Q: What does hybrid DFT (HSE06) give for O-site N near the a-HfO<sub>2</sub>/a-SiO<sub>2</sub> interface (mixed Hf/Si coordination (1 Hf, 1 Si), 0.7 Å inside a-HfO<sub>2</sub> from interface 1) (remark: one site in one model; one charge is only metastable; the glass itself may hold the carrier; not converged with the cell's size; this method missed its lab check)?
A: The transition level above valence band of amorphous HfO2 (+3/+2) is -0.42 eV, the transition level below conduction band of amorphous HfO2 (+3/+2) is 5.98 eV, the transition level above valence band of amorphous SiO2 (+3/+2) is 0.40 eV and the transition level below conduction band of amorphous SiO2 (+3/+2) is 7.07 eV.